DFT results

According to r2SCAN-D4//ωB97X-D3(BJ), the HfI$_{4}$·CH$_{3}$C(O)OH adduct preceding gas-phase protolysis to Hf(CH$_{3}$C(O)O)I3 and HI (singlet) (remark: not checked against measurements) has an enthalpy relative to the separated reactants at 298 K of -79.4 kJ/mol. At the PW6B95-D3(BJ)//ωB97X-D3(BJ) level, the pre-reaction complex of the gas-phase protolysis Al(C$_{2}$H$_{5}$)(CH$_{3}$O)$_{2}$ + CH$_{3}$OH → Al(CH$_{3}$O)$_{3}$ + C$_{2}$H$_{6}$ (singlet) (remark: not checked against measurements) shows an enthalpy relative to the separated reactants at 298 K of -87.0 kJ/mol. At the r2SCAN-D4//ωB97X-D3(BJ) level, the reactant complex of the gas-phase protolysis RhCl3 + (CH3)2NNH2 → Rh(CH3N(CH3)NH)Cl2 + HCl (singlet) (remark: not checked against measurements; a ground state's spin is unsure) shows an enthalpy relative to the separated reactants at 298 K of -191.9 kJ/mol. According to PBE0-D3(BJ)//ωB97X-D3(BJ), the product complex of the gas-phase ligand exchange GeCl4 + In(CH3)3 → GeCl3CH3 + In(CH3)2Cl (singlet) (remark: not checked against measurements) has an enthalpy relative to the separated reactants at 298 K of -148.7 kJ/mol. At the r2SCAN-D4//ωB97X-D3(BJ) level, an intermediate species in the vapor-phase ligand exchange of WOF$_{4}$ with AlI$_{3}$ producing WOF$_{3}$I and AlFI$_{2}$ (singlet, with both the old and the new bonds, off the path) (remark: not checked against measurements) shows an enthalpy relative to the separated reactants at 298 K of -77.5 kJ/mol. According to ωB97M-V//ωB97X-D3(BJ), the reactant complex of the gas-phase protolysis Ru(Me-amd)2(CO)2 + (CH3)2NNH2 → Ru(CH3N(CH3)NH)(Me-amd)(CO)2 + HMe-amd (singlet; HMe-amd: N,N'-dimethylacetamidine, Me-amd: N,N'-dimethylacetamidinate) (remark: not checked against measurements) has an enthalpy relative to the separated reactants at 298 K of -29.7 kJ/mol. According to PW6B95-D3(BJ)//ωB97X-D3(BJ), the product complex of the gas-phase ligand exchange SiF2(CH3)2 + Al(CH3)3 → SiF(CH3)3 + Al(CH3)2F (singlet) (remark: not checked against measurements) has an enthalpy relative to the separated reactants at 298 K of -109.6 kJ/mol. According to ωB97M-V//ωB97X-D3(BJ), the reactant complex of the gas-phase abstraction Rh(EtCp)(CO)2 + CH3 → Rh(cyclo[C(CHCH3)CHCHCHCH])(CO)2 + CH4 (doublet) (remark: not checked against measurements) has an enthalpy relative to the separated reactants at 298 K of -4.2 kJ/mol. According to PBE0-D3(BJ)//ωB97X-D3(BJ), the association complex formed by ReF6 and AlCl3 in the gas phase before they exchange ligands to yield ReClF5 and AlCl2F (doublet state) (remark: not checked against measurements; strong spin-orbit coupling is left out) has an enthalpy relative to the separated reactants at 298 K of -39.6 kJ/mol. At the ωB97M-V//ωB97X-D3(BJ) level, the pre-reaction complex of the gas-phase protolysis HfF$_{4}$ + CH$_{3}$CH$_{2}$OH → Hf(CH$_{3}$CH$_{2}$O)F$_{3}$ + HF (singlet) (remark: not checked against measurements) shows an enthalpy relative to the separated reactants at 298 K of -93.0 kJ/mol. At the PW6B95-D3(BJ)//ωB97X-D3(BJ) level, the product complex for the gas-phase protonolysis reaction GaF$_{3}$ + HBr → GaBrF$_{2}$ + HF (singlet) (remark: not checked against measurements) shows an enthalpy relative to the separated reactants at 298 K of -92.8 kJ/mol. At the PW6B95-D3(BJ)//ωB97X-D3(BJ) level, the reactant complex of the gas-phase abstraction MoH2(EtCp)2 + CH3 → MoH2(cyclo[C(CH2CH2)CHCHCHCH])(EtCp) + CH4 (doublet) (remark: not checked against measurements) shows an enthalpy relative to the separated reactants at 298 K of -2.8 kJ/mol.